{"formula": "SnSe", "case": "sheet, -1% biaxial strain in its plane", "xc": "DFT (PBE)", "remark": "doubtful", "maximum first-shell Se–neighbour separation r_max [Å]": 3.186}
{"formula": "AuNiSe2", "sg": "Amm2", "case": "at 3 GPa", "xc": "DFT (PBEsol)", "maximum first-shell Se–neighbour separation r_max [Å]": 2.522, "dilatation ΔV/V [%]": -4.066}
{"formula": "Ge4SSe2Te", "sg": "Pm", "case": "-0.5% uniaxial strain along [010]", "xc": "rev-vdW-DF2", "maximum first-shell Se–neighbour separation r_max [Å]": 2.613, "average transverse strain [%]": 0.271}
{"formula": "Al2SeS", "sg": "Pmn21", "xc": "DFT (PBE)", "maximum first-shell Se–neighbour separation r_max [Å]": 2.479}
{"formula": "Cd3SeTe2", "sg": "C222", "case": "-1.5% biaxial strain in the (100) plane", "xc": "r2SCAN meta-GGA", "maximum first-shell Se–neighbour separation r_max [Å]": 2.708, "relative change in the (100) interplanar spacing [%]": 1.686}
{"formula": "BiSbSeTe2", "sg": "Cm", "case": "-2% biaxial strain in the (001) plane", "xc": "PBE+D3(BJ)", "maximum first-shell Se–neighbour separation r_max [Å]": 2.883, "relative change in the (001) interplanar spacing [%]": 1.925}
{"formula": "Se7Te5", "sg": "P1", "xc": "DFT (PBEsol)", "maximum first-shell Se–neighbour separation r_max [Å]": 2.699}
{"formula": "H4Na2NiO10Se2", "sg": "P-1", "xc": "DFT (PBE)", "maximum first-shell Se–neighbour separation r_max [Å]": 1.702}
{"formula": "HgZn2Se3", "sg": "Immm", "case": "at 7.5 GPa", "xc": "DFT (PBEsol)", "maximum first-shell Se–neighbour separation r_max [Å]": 2.771, "dilatation ΔV/V [%]": -7.694}
{"formula": "MoSeTe", "sg": "Pm", "case": "+0.8% biaxial strain in the (001) plane", "xc": "rev-vdW-DF2", "maximum first-shell Se–neighbour separation r_max [Å]": 2.575, "relative change in the (001) interplanar spacing [%]": -0.417}
{"formula": "Fe3Ni3Se8", "sg": "C2/m", "case": "-3% biaxial strain in the (001) plane", "xc": "DFT-LDA", "maximum first-shell Se–neighbour separation r_max [Å]": 2.450, "relative change in the (001) interplanar spacing [%]": 2.546}
{"formula": "CdMn2Se4Zn", "sg": "Pm", "case": "+3% biaxial strain in the (100) plane", "xc": "DFT (PBE)", "maximum first-shell Se–neighbour separation r_max [Å]": 2.689, "relative change in the (100) interplanar spacing [%]": -2.431}
{"formula": "Mo2Se3Te5W2", "sg": "Pm", "case": "+1% uniaxial strain along [010]", "xc": "PBE+D3(BJ)", "maximum first-shell Se–neighbour separation r_max [Å]": 2.668, "average transverse strain [%]": -0.462}
{"formula": "OSeV", "sg": "Cmmm", "xc": "DFT (PBEsol)", "maximum first-shell Se–neighbour separation r_max [Å]": 2.522}
{"formula": "CdZnSeTe", "sg": "Pm", "case": "-1% biaxial strain in the (001) plane", "xc": "DFT (PBE)", "maximum first-shell Se–neighbour separation r_max [Å]": 2.684, "relative change in the (001) interplanar spacing [%]": 0.895}
{"formula": "PbSe2Te2Zn3", "sg": "Cm", "case": "-1.2% biaxial strain in the (010) plane", "xc": "DFT (PBEsol)", "maximum first-shell Se–neighbour separation r_max [Å]": 2.458, "relative change in the (010) interplanar spacing [%]": 1.046}
{"formula": "MoSe8W3", "sg": "Imm2", "case": "-2.25% biaxial strain in the (010) plane", "xc": "PBE+D3(BJ)", "maximum first-shell Se–neighbour separation r_max [Å]": 2.524, "relative change in the (010) interplanar spacing [%]": 0.910}
{"formula": "SeTe7W4", "sg": "Pm", "case": "+1.5% biaxial strain in the (001) plane", "xc": "PBE+D3(BJ)", "maximum first-shell Se–neighbour separation r_max [Å]": 2.717, "relative change in the (001) interplanar spacing [%]": -1.767}
{"formula": "S4Se2Sn3", "sg": "Cm", "case": "-2.25% biaxial strain in the (001) plane", "xc": "PBE+D3(BJ)", "maximum first-shell Se–neighbour separation r_max [Å]": 2.687, "relative change in the (001) interplanar spacing [%]": 1.990}
{"formula": "Se", "sg": "C2/m", "case": "at 3 GPa", "xc": "r2SCAN meta-GGA", "maximum first-shell Se–neighbour separation r_max [Å]": 3.050, "dilatation ΔV/V [%]": -4.743}
{"formula": "příbramite (CuSbSe2)", "sg": "Pnma", "case": "+2.4% biaxial strain in the (010) plane", "xc": "DFT (PBE)", "maximum first-shell Se–neighbour separation r_max [Å]": 2.766, "relative change in the (010) interplanar spacing [%]": -1.330}
{"formula": "As2Se3", "sg": "C2/m", "case": "+4.5% biaxial strain in the (100) plane", "xc": "PBE+D3(BJ)", "maximum first-shell Se–neighbour separation r_max [Å]": 3.090, "relative change in the (100) interplanar spacing [%]": -2.469}
{"formula": "PtSe4Sn", "sg": "C2/m", "case": "+1.2% biaxial strain in the (100) plane", "xc": "PBE+D3(BJ)", "maximum first-shell Se–neighbour separation r_max [Å]": 2.729, "relative change in the (100) interplanar spacing [%]": -2.437}
{"formula": "GeHgSe2", "sg": "Pmn21", "case": "-2.4% biaxial strain in the (001) plane", "xc": "DFT (PBEsol)", "maximum first-shell Se–neighbour separation r_max [Å]": 3.032, "relative change in the (001) interplanar spacing [%]": 1.973}
{"formula": "Mo3WSe8", "sg": "Pmm2", "case": "+0.75% biaxial strain in the (010) plane", "xc": "PBE+D3(BJ)", "maximum first-shell Se–neighbour separation r_max [Å]": 2.537, "relative change in the (010) interplanar spacing [%]": -0.296}
{"formula": "S2Se2SnZr", "sg": "Pm", "case": "+3.6% biaxial strain in the (100) plane", "xc": "PBE+D3(BJ)", "maximum first-shell Se–neighbour separation r_max [Å]": 2.821, "relative change in the (100) interplanar spacing [%]": -4.268}
{"formula": "PtSe4Zr", "sg": "P2/m", "case": "at 3 GPa", "xc": "PBE+D3(BJ)", "maximum first-shell Se–neighbour separation r_max [Å]": 2.670, "dilatation ΔV/V [%]": -6.244}
{"formula": "SeV", "sg": "Cmcm", "case": "+1% biaxial strain in the (001) plane", "xc": "DFT (PBEsol)", "maximum first-shell Se–neighbour separation r_max [Å]": 2.575, "relative change in the (001) interplanar spacing [%]": -1.117}
{"formula": "FeKSe2", "sg": "C2/c", "case": "+2% biaxial strain in the (001) plane", "xc": "r2SCAN meta-GGA", "maximum first-shell Se–neighbour separation r_max [Å]": 2.369, "relative change in the (001) interplanar spacing [%]": -0.677}
{"formula": "GeS3SeSn", "sg": "P1", "case": "-1.5% biaxial strain in the (001) plane", "xc": "r2SCAN meta-GGA", "maximum first-shell Se–neighbour separation r_max [Å]": 2.538, "relative change in the (001) interplanar spacing [%]": 1.742}
{"formula": "La4O4SSe", "sg": "P2/m", "case": "+2.4% biaxial strain in the (001) plane", "xc": "DFT (PBEsol)", "maximum first-shell Se–neighbour separation r_max [Å]": 3.133, "relative change in the (001) interplanar spacing [%]": -2.116}
{"formula": "I4SSb4Se3", "sg": "Pm", "case": "-2% uniaxial strain along [100]", "xc": "PBE+D3(BJ)", "maximum first-shell Se–neighbour separation r_max [Å]": 2.798, "average transverse strain [%]": 0.548}